Computed values

Task: estimate the LDA result for the (100) surface plane of sodium aluminum silicide NaAlSi [P4/nmm] (slab thickness = 8.1 Å).
Answer: surface energy γ 0.75 J m⁻²

Q: What does SevenNet-0 (machine-learned potential) give for the (001) surface of W2MoSi6 [C222] (6.6 Å film)?
A: The surface energy γ is 1.27 J m⁻².

Q: What does revPBE give for the (10-11) surface plane of Au-Ag compound AuAg₂ [P-3m1] (slab thickness = 7.2 Å) (remark: doubtful: it includes the strain energy of another functional's geometry)?
A: The surface energy γ is 0.57 J m⁻².

Q: What does r²SCAN give for the (010) ordered Hf₀.₅Ti₀.₅O₂ surface [Pc] (slab thickness = 4.9 Å) (remark: doubtful: it includes the strain energy of another functional's geometry)?
A: The surface energy γ is 0.89 J m⁻².

Task: estimate the PBE result for the (100) Na₄ZrCO₆ surface [C2] (slab thickness = 4.7 Å).
Answer: surface energy γ 0.52 J m⁻²

Task: estimate the r²SCAN result for the (010) surface plane of mercury phosphide HgP₄ [P2₁/c] (slab thickness = 7.8 Å).
Answer: surface energy γ 0.76 J m⁻²

Q: What does PET-OMat-S+D3(BJ) (machine-learned potential) give for the (10-10) surface plane of scandium indium aluminum nitride Sc₂InAl₃N₆ [P31m] (slab thickness = 14.8 Å)?
A: The surface energy γ is 1.66 J m⁻².

Q: What does r²SCAN give for the (10-10) surface plane of yttrium scandium nitride YSc₂N₃ [P-3m1] (slab thickness = 11.3 Å) (remark: doubtful: it includes the strain energy of another functional's geometry)?
A: The surface energy γ is 3.32 J m⁻².

Q: What does PBE+D3 give for the (11-20) surface plane of Cd-Ag compound CdAg [P-6m2] (slab thickness = 9.0 Å) (remark: doubtful: it includes the strain energy of another functional's geometry)?
A: The surface energy γ is 1.19 J m⁻².

Q: What does PBEsol give for the (001) rocksalt CdO surface (slab thickness = 14.1 Å)?
A: The surface energy γ is 0.68 J m⁻².
In experiments on CdO (Fm-3m), the mean surface energy is 0.5 J/m² (rough surface enthalpy from heat of dissolution of powder, heat of solution calorimetry).

Task: estimate the r2SCAN+rVV10 result for the (100) surface of VWSi4 [Cmmm] (11.2 Å film) (remark: doubtful: it includes the strain energy of another functional's geometry).
Answer: surface energy γ 2.59 J m⁻²

Task: estimate the EAM (force field) result for the (010) surface of W3Ag [Cmmm] (8.8 Å film).
Answer: surface energy γ 2.03 J m⁻²

Q: What does r2SCAN+rVV10 give for the (110) surface plane of ruthenium germanide RuGe [Pm-3m] (slab thickness = 4.2 Å) (remark: doubtful: it includes the strain energy of another functional's geometry)?
A: The surface energy γ is 1.76 J m⁻².

Q: What does PET-OMat-S (machine-learned potential) give for the (001) face-centered cubic Co surface (slab thickness = 5.3 Å)?
A: The surface energy γ is 2.62 J m⁻².
Experimentally, Co (Fm-3m) has a mean surface energy of 1.95 J/m² (solid at melting point).

Q: What does r²SCAN give for the (11-20) EuGe2-type BaSi₂ surface (slab thickness = 10.2 Å) (remark: doubtful: it includes the strain energy of another functional's geometry)?
A: The surface energy γ is 0.48 J m⁻².

Task: estimate the PBE result for the (110) GaSb-I surface (slab thickness = 4.4 Å).
Answer: surface energy γ 0.36 J m⁻²

Task: estimate the SevenNet-0 (machine-learned potential) result for the (100) ordered ZnS₀.₆Te₀.₄ surface [C2] (slab thickness = 4.5 Å).
Answer: surface energy γ 0.37 J m⁻²

Q: What does SevenNet-l3i5 (machine-learned potential) give for the (111) CaF2-type CoSi₂ surface (slab thickness = 18.6 Å)?
A: The surface energy γ is 1.33 J m⁻².

Q: What does PET-OMAD-S (machine-learned potential) give for the (100) ordered PbSe₀.₆Te₀.₄ surface [C2/m] (slab thickness = 19.1 Å)?
A: The surface energy γ is 0.40 J m⁻².

Q: What does r2SCAN+rVV10 give for the (11-20) surface plane of iron palladium silicide FePdSi₄ [R-3m] (slab thickness = 3.8 Å) (remark: doubtful: it includes the strain energy of another functional's geometry)?
A: The surface energy γ is 1.62 J m⁻².

Task: estimate the r2SCAN+D4 result for the (11-20) Cd₂Zn₃S₃Te₂ surface [R3m] (slab thickness = 6.3 Å) (remark: doubtful: it includes the strain energy of another functional's geometry).
Answer: surface energy γ 0.36 J m⁻²

Task: estimate the MACE-MPA-0 (machine-learned potential) result for the (010) surface plane of indium gallium phosphide InGa₂P₃ [Imm2] (slab thickness = 11.8 Å).
Answer: surface energy γ 0.64 J m⁻²

Q: What does LDA give for the (110) cubic InN surface (slab thickness = 5.3 Å) (remark: doubtful: it includes the strain energy of another functional's geometry)?
A: The surface energy γ is 1.60 J m⁻².

Q: What does PBE give for the (010) Sc₂TiSiO₇ surface [Cm] (slab thickness = 12.9 Å) (remark: doubtful: it includes the strain energy of another functional's geometry)?
A: The surface energy γ is 1.16 J m⁻².